Calculated properties

With HSE06 (partly with r2SCAN force constants) + T-matrix and Boltzmann transport, we obtain for La substituting for Ga (LaGa) in alpha-GaN (q = +1, S = 1/2, no electron-phonon scattering, defect density 1e20 cm⁻³, orientational average) (remark: the same calculation in r2SCAN missed its lab check on dopants that give free carriers; the defect's scattering is probably a little low; leaves out scattering by the defect's spin or reorientation; rough, as its electronic state depends on the k-points) a κ_L reduction at room temperature of 69 % and a defect contribution to the thermal resistivity at room temperature of 9.3 m K/kW.
Calculations on Br diffusion in bulk Rh with RPBE (remark: the same calculation in r2SCAN missed its lab check) yield an E_m of the substitutional Br–Rh vacancy pair of 2.00 eV.
With HSE06-D3(BJ)//r2SCAN+rVV10 with a ωB97M-V cluster correction, we obtain for the reaction SiH2(g) + CH3* → CH2(SiH3)* (insertion in a surface bond) at a surface Si atom on 4H-SiC(11-20) (rest of the surface covered with H) (H* on a neighboring C, 1.07 nm² periodic cell) (remark: not checked against measurements) an activation energy E_a measured from the adsorbed state of 1.00 eV, a transition-state energy relative to the separated reactants of 0.59 eV and a reverse activation energy of 3.18 eV.
Calculations on the dissociation of adsorbed NH3 into adsorbed NH2 and H on CO-precovered Mo(321) (9.0 CO per nm²) (periodic surface cell of 1.11 square nanometres) with rev-vdW-DF2 (remark: this method missed its lab check on clean surfaces' barriers; the layer has a lower arrangement that the search missed; the search may have missed a lower arrangement of the layer) yield a barrier height from the adsorbed reactant to the transition state of 1.23 eV and a ΔE_a,app (covered − clean), with gas-phase reference states of 0.30 eV.
Calculations on an O atom (bonded to 1 In and 2 Ga; 3.47 Å from the defect) at an O vacancy holding one H (charge -1; as H on metal; the missing O was bonded to 1 In, 2 Ga and 1 Zn; nearest metals Ga at 1.5 Å, Zn at 1.7 Å, In at 2.4 Å, Ga at 2.5 Å and Ga at 2.9 Å) in glassy InGaZnO4 with LAK on r2SCAN geometries (remark: such values missed their lab check; a learned potential made the glass; it may ionize in a larger cell; metals trap two of the electrons, and in HSE06 such forms are almost never as stable as charge +1) yield an oxygen-17 quadrupolar coupling C_Q of 4.21 MHz.
Calculations on gas-phase Sb(N(CH3)2)3 + CH3OH → Sb(N(CH3)2)2(CH3O) + HN(CH3)2 with PBE0-D3(BJ)//ωB97X-D3(BJ) yield a ΔH of reaction at 298 K of -28.9 kJ mol⁻¹.
With DFT-r2SCAN, we obtain for the 11 O atoms (those within 4 Å of the defect) at an O vacancy (charge +2; the missing O was bonded to 4 Zn; nearest metals Zn at 2.1 Å, Zn at 2.4 Å, Zn at 2.5 Å, Zn at 2.5 Å and Zn at 3.0 Å) in amorphous Ga-Zn oxide (Ga:Zn = 1:5) (remark: not checked against measurements; a learned potential made the glass; without the cell's charged background, about 0.2 eV higher per unit of positive charge) a mean initial-state O 1s core-level shift (CLS) in binding energy vs. the same atoms without the defect of 0.25 eV.
Calculations on the arsenic vacancy with 2 added hydrogen atoms near the interface of Al2O3 on As-terminated In0.5Ga0.5As(001) (distance from interface 1 1.1 Å, within In0.5Ga0.5As, upper (001) face ending in As and adjoining Al2O3) with DFT-HSE06 (remark: one site in one model; a metastable level; the passivant doesn't stay bonded at the defect; its depth differs with its charge; this method missed its lab check) yield a +5/+4 trap level above the In0.5Ga0.5As valence band edge of 0.20 eV and a +3/+2 trap level above the In0.5Ga0.5As valence band edge of 0.40 eV.
Calculations on a Ga atom (with a share of the trapped electrons; neighbours O at 1.86, 1.90 and 1.91 Å; nearest metal In at 2.70 Å; 1.71 Å from the defect) at an O vacancy with one H 2.9 Å away (charge -1; as H on metal; the missing O was bonded to 2 In, 1 Ga and 1 Zn; the metals nearest to the vacant site are In at 1.4 Å, Ga at 1.7 Å, In at 2.5 Å, Zn at 2.5 Å and In at 3.6 Å) in amorphous In-Ga-Zn oxide (In:Ga:Zn = 3:1:1) with HSE06 on r2SCAN geometries (remark: such values missed their lab check; a learned potential made the glass; metals trap two of the electrons, and in HSE06 such forms are almost never as stable as charge +1) yield a gallium-71 quadrupolar coupling C_Q of 13.4 MHz and an EFG tensor asymmetry of 0.70.
Calculations on GaN (P63mc) with Ca on 1.39% of the Ga sites (6.1×10²⁰ cm⁻³) (periodic array of neutral dopants, at the undoped r2SCAN lattice, no spin-orbit coupling) with TASK on r2SCAN geometries (remark: not checked against measurements; its carriers are neither clearly free nor bound) yield a doping-induced conduction band edge shift (aligned at the host cores) of 0.054 eV, a band-unfolding weight of the CBM state of 98 %, a Ca contribution to the conduction band minimum of 0.1 % and a conduction band edge spin splitting (minority minus majority) of 0.004 eV.
Calculations on Cu on In's site in zinc-blende InP in F-43m (net spin 2 μB at charge 0 and 1 μB at charge -1) with DFT-r2SCAN (remark: from an extrapolated curve; such barriers missed their lab check, and real ones can be far lower) yield a classical electron-capture energy barrier from the crossing of the configuration-coordinate curves, initial charge 0 of 1.71 eV and a hole capture barrier E_b (classical, CCD, initial charge state q = -1) of 0.12 eV.
Calculations on an O atom (neighbours In at 2.18 Å (which has 5 O), In at 2.26 Å (5 O), In at 2.31 Å (6 O), In at 2.35 Å (5 O); 2.15 Å from the defect) at an O vacancy (charge +2; the missing O was bonded to 2 In and 1 Zn; nearest metals Zn at 1.9 Å, In at 1.9 Å, In at 2.3 Å, In at 3.1 Å and In at 3.2 Å) in a-InGaZnO (In:Ga:Zn = 4:1:1) with DFT-r2SCAN (remark: not checked against measurements; a learned potential made the glass; without the cell's charged background, about 0.2 eV higher per unit of positive charge; with the core hole its sign may differ) yield an initial-state oxygen 1s core-electron binding energy minus its mean value in the film without defects of 0.15 eV and an O 1s binding energy shift without final-state effects, relative to the same atom in the absence of the defect of 0.36 eV.